Simulation summary

DFT-PBEsol gives the hafnium zirconium oxide HfZrO₄ in Pmmn, orthorhombic a calculated minimum vertical band gap of 4.058 eV.
SevenNet-0 (machine-learned potential) predicts that C54 TiGe₂(010) in Fddd, orthorhombic (film thickness 10.7 Å) has a surface formation energy of 0.79 J m-2.
PET-MAD-S 1.6 (machine-learned potential) predicts that Nb4P4SeS3 in C2 has a shear modulus (VRH average) of 67.05 GPa, a Young's modulus (Voigt–Reuss–Hill average) of 171.9 GPa, a highest zone-center phonon frequency of the computed cell of 372.5 cm-1, an E_mix (ref. NbPSe and NbPS, both Immm) of 7.891 meV atom⁻¹, a Hill-averaged Poisson ratio of 0.282 and a longitudinal wave velocity of the polycrystalline aggregate of 6.279 km/s.
DFT-PBEsol predicts that a (100) slab of platinum palladium silicide PtPdSi₂ in Pmn2₁, orthorhombic (film thickness 3.5 Å) has an E_vac − EF of 4.91 eV.
DFT-PBEsol gives a neutral indium-on-aluminum antisite defect in indium gallium aluminum phosphide InGa₂AlP₄ in Amm2, orthorhombic (32-atom supercell, referenced to the pure elements) an E_form of 0.73 eV.
optB88-vdW gives wurtzite SiGe(101̄0) (H-terminated 13.6 Å slab) an electron affinity of 3.75 eV.
DFT (LDA) gives a (112̄0) slab of silver chromium telluride AgCrTe₂ in R3m, rhombohedral (film thickness 8.2 Å) a maximum site-projected spin moment of 3.495 Bohr magnetons.
DFT-PBEsol predicts that hcp Al(101̄0) (film thickness 7.4 Å) has a N(E) within ~0.4 eV of EF of 0.466 states/eV per atom.
DFT-PBEsol gives bismuth incorporated on the antimony sublattice (5-fold site) in strontium copper antimonide SrCu₂Sb₂ in P4/nmm, tetragonal (doped with 25% bismuth) a N(E) within ~0.4 eV of EF of 0.301 states/eV per atom.
DFT-PBEsol predicts that lead incorporated on the molybdenum sublattice in tungsten molybdenum silicide WMoSi₄ in Fddd, orthorhombic (substituted fraction x = 1/4) has a substitutional energy of 7.86 eV.
DFT-r2SCAN gives a thin (110)-oriented layer of Hf-Au compound Hf₂Au (thickness ≈ 9 Å, Zn substituted for the outermost Au) a N(E) within ~0.2 eV of EF of 1.152 states/eV per atom.
r2SCAN+D3(BJ) gives ZrHfSi₂O₈ in Pm, monoclinic (remark: doubtful) a me* of 1.96 mₑ.
DFT-PBE predicts that a neutral gold-on-aluminum antisite defect in L21 AlAu₂Mn (32-atom supercell, referenced to the pure elements) has an E_form of 0.73 eV.
PET-MAD-S 1.6 (machine-learned potential) predicts that Ti₂SiGe(110) in P2/m, monoclinic (film thickness 6.8 Å) has a surface formation energy of 1.38 J m-2.
PET-OMat-S (machine-learned potential) gives TiTaSiGe in Pmmn a B0 of 144 GPa.
DFT (LDA) gives a neutral lead-on-sulfur antisite defect (site 1 of 2) in Pb₄S₂SeTe in P2/m, monoclinic (simulation box of 32 atoms) (remark: doubtful: the moment doesn't fit the electron count, so bands are partly filled on this k-mesh) a calculated E_gap (HOMO-LUMO) of 0.000 eV.
DFT (LDA) gives a (100) slab of gallium aluminum arsenide Ga₂AlAs₃ in Imm2, orthorhombic (film thickness 6.0 Å) an ionization potential of 5.37 eV.
DFT-PBEsol gives hexagonal CdTe(112̄0) (film thickness 6.9 Å) an average nearest-neighbor distance ⟨dNN⟩ of 2.768 Å, a geometric slab thickness excluding atomic radii of 4.955 Å and a minimum nearest-neighbour distance of 2.748 Å.
MACE-MPA-0 (machine-learned potential) predicts that the Ni-Cu-Al compound Ni₂Cu₂Al₃ in C2/m, monoclinic (remark: without LO-TO splitting) has a highest phonon wavenumber at q = 0 (without LO–TO splitting) of 374 cm-1.
vdW-DF-cx gives GaBN₂(112̄0) in P3m1, trigonal (film thickness 7.2 Å) an electron affinity of 3.16 eV.
DFT-PBEsol predicts that full-Heusler AlMn₂V(110) (film thickness 4.1 Å) (remark: doubtful) has a net magnetization of 0.72 μB/atom.
r2SCAN+D3(BJ) gives Sn₃S₂Se₄ in C2/m, monoclinic a lattice parameter along the a axis of 6.527 Å, a b of 11.30 Å, a cell parameter along the c axis of 6.166 Å, a crystal density of 5.374 g/cm^3, an average nearest-neighbor distance ⟨dNN⟩ of 2.633 Å and a lattice parameter β (conventional cell) of 90.33 degrees.
MACE-MPA-0 (machine-learned potential) gives MgAlPO5 in P21/c a ΔEf of -2.89 eV/atom. Experiment gives MgAlPO5 (phase not stated) a formation enthalpy of -2405 kJ/mol.
DFT-r2SCAN gives a neutral Al vacancy (site 2 of 3) in Zn2InAl3O8 in Cm (28-atom cell, from the pure elements) (remark: doubtful: it includes the strain energy of another functional's geometry) an E_form of 11.89 eV.
DFT-PBEsol gives a (112̄0) slab of magnesium mercury zinc telluride MgHgZnTe₃ in P3m1, trigonal (film thickness 9.0 Å) an electron affinity of 3.89 eV.
PW91 gives the lead zinc sulfide PbZnS₂ in Cm, monoclinic a volume of 26.0 A^3/atom.
PBE+D3(BJ) predicts that a two-dimensional crystal of copper tin oxide CuSnO₂ in P4mm, tetragonal (1L) has a cleavage energy of 0.36 J m-2.
DFT (LDA) predicts that Cs₂ClI(112̄0) in R3̄m, rhombohedral (film thickness 10.0 Å) has an average nearest-neighbor distance ⟨dNN⟩ of 3.376 Å, a geometric slab thickness excluding atomic radii of 7.654 Å and a minimum nearest-neighbour distance of 3.256 Å.
DFT-PBE predicts that a neutral carbon-on-silicon antisite defect in GeSiC₂ in R3m, rhombohedral (simulation box of 28 atoms) has a calculated largest Eg near the Fermi energy of 1.421 eV and a calculated E_gap (HOMO-LUMO) of 1.421 eV.
DFT-r2SCAN gives Sn substituting for As in Al2SbAs in P-4m2 (1 in 8) a calculated largest Eg near the Fermi energy of 0.856 eV and a calculated E_gap (HOMO-LUMO) of 0.000 eV.
DFT-PBE gives rock-salt TiN(001) in Fm3̄m, cubic (film thickness 10.6 Å) an average nearest-neighbor distance ⟨dNN⟩ of 2.081 Å, a geometric slab thickness excluding atomic radii of 8.630 Å and a minimum nearest-neighbour distance of 2.011 Å.
DFT-r2SCAN predicts that a (100) film of PaSb2 (about 9 Å thick, with Pb for the outermost Sb) (remark: doubtful) has a net magnetization of 0.36 μB/atom.